Simulation summary

Crystal	Symmetry	System	Theory	Result
D0a NbNi₃	-	-	PBEsol+DMFT	largest lasting moment of a d shell in the paramagnet 0.090 μB; largest instantaneous moment of a d shell 1.748 μB; mass enhancement of the quasiparticles 1.331
CsMoSO₆	#149	-	PBEsol+DMFT	largest lasting moment of a d shell in the paramagnet 0.855 μB; largest instantaneous moment of a d shell 1.653 μB
FeB (iron monoboride)	#63	[010] axis strained by +1.5%, remaining dimensions unchanged	PBEsol+DMFT	largest lasting moment of a d shell in the paramagnet 0.831 μB; largest instantaneous moment of a d shell 1.857 μB; mass enhancement of the quasiparticles 2.386
Fe₅RhCu₂ intermetallic	#139	-	PBEsol+DMFT	largest lasting moment of a d shell in the paramagnet 2.118 μB; largest instantaneous moment of a d shell 2.523 μB
FeCo₃Zn₄ intermetallic	#123	using the FeCo₃Al₄ cell parameters	PBEsol+DMFT	largest lasting moment of a d shell in the paramagnet 1.800 μB; largest instantaneous moment of a d shell 2.246 μB; mass enhancement of the quasiparticles 3.048
magnesium titanium bromide (MgTiBr₆)	#148	-	PBEsol+DMFT	largest lasting moment of a d shell in the paramagnet 0.000 μB; largest instantaneous moment of a d shell 1.348 μB
yttrium titanium tin nitride (Y₃TiSn₂N₂)	#156	-	PBEsol+DMFT	largest lasting moment of a d shell in the paramagnet 0.193 μB; largest instantaneous moment of a d shell 1.571 μB; mass enhancement of the quasiparticles 1.122
FeCoPtPd intermetallic	#47	using the FeCoPtNi cell parameters	PBEsol+DMFT	largest lasting moment of a d shell in the paramagnet 2.468 μB; largest instantaneous moment of a d shell 2.725 μB
PdPt₆Au₂In₃ intermetallic	#156	-	PBEsol+DMFT	largest lasting moment of a d shell in the paramagnet 0.016 μB; largest instantaneous moment of a d shell 0.748 μB; mass enhancement of the quasiparticles 1.008
Mo₃VS₂Se₆	#6	-	PBEsol+DMFT	largest lasting moment of a d shell in the paramagnet 0.362 μB; largest instantaneous moment of a d shell 1.838 μB; mass enhancement of the quasiparticles 1.268
NbMn₂Ga intermetallic	#225	-	PBEsol+DMFT	largest lasting moment of a d shell in the paramagnet 1.755 μB; largest instantaneous moment of a d shell 2.612 μB; mass enhancement of the quasiparticles 3.379
sodium palladium sulfide (Na₂PdS₂)	#36	-	PBEsol+DMFT	largest lasting moment of a d shell in the paramagnet 0.000 μB; largest instantaneous moment of a d shell 0.786 μB
Sr4Ni3P	Pmm2	-	PBEsol+DMFT	largest lasting moment of a d shell in the paramagnet 0.109 μB; largest instantaneous moment of a d shell 0.914 μB; mass enhancement of the quasiparticles 1.298
C40 CrSi2	P6222	+1% uniaxial strain along [11-20]	PBEsol+DMFT	largest lasting moment of a d shell in the paramagnet 0.082 μB; largest instantaneous moment of a d shell 1.804 μB
CoIr₄Zn intermetallic	#123	using the CoPt₄Zn cell parameters	PBEsol+DMFT	largest lasting moment of a d shell in the paramagnet 0.747 μB; largest instantaneous moment of a d shell 1.626 μB; mass enhancement of the quasiparticles 1.490
Rb₂NbSeCl₅	#107	-	PBEsol+DMFT	largest lasting moment of a d shell in the paramagnet 0.000 μB; largest instantaneous moment of a d shell 1.563 μB
Ti3Pd2PtIn3	P-62m	+2.4% uniaxial strain along [0001]	PBEsol+DMFT	largest lasting moment of a d shell in the paramagnet 0.446 μB; largest instantaneous moment of a d shell 1.683 μB; mass enhancement of the quasiparticles 1.486
indium silver cobalt antimonide (In₃Ag₂Co₂Sb₃)	#156	8 GPa	PBEsol+DMFT	largest lasting moment of a d shell in the paramagnet 0.138 μB; largest instantaneous moment of a d shell 1.329 μB; mass enhancement of the quasiparticles 1.188
zirconium hafnium molybdenum nitride (Zr₄HfMoN₆)	#12	-	PBEsol+DMFT	largest lasting moment of a d shell in the paramagnet 0.246 μB; largest instantaneous moment of a d shell 1.734 μB; mass enhancement of the quasiparticles 1.108
titanium zirconium molybdenum sulfide (Ti₂ZrMoS₈)	#10	-0.75% [100] uniaxial strain	PBEsol+DMFT	largest lasting moment of a d shell in the paramagnet 0.730 μB; largest instantaneous moment of a d shell 1.934 μB; mass enhancement of the quasiparticles 1.509
Ti₄C₃Sn	#166	-	PBEsol+DMFT	largest lasting moment of a d shell in the paramagnet 0.096 μB; largest instantaneous moment of a d shell 1.549 μB; mass enhancement of the quasiparticles 1.106
samarium copper oxide (SmCuO₃)	#221	-	PBEsol+DMFT	largest lasting moment of a d shell in the paramagnet 0.095 μB; largest instantaneous moment of a d shell 0.947 μB; mass enhancement of the quasiparticles 1.295
Na₂SiMoN₄	#82	-	PBEsol+DMFT	largest lasting moment of a d shell in the paramagnet 0.000 μB; largest instantaneous moment of a d shell 1.651 μB
MnN₂O₂	#164	-	PBEsol+DMFT	largest lasting moment of a d shell in the paramagnet 2.977 μB; largest instantaneous moment of a d shell 3.176 μB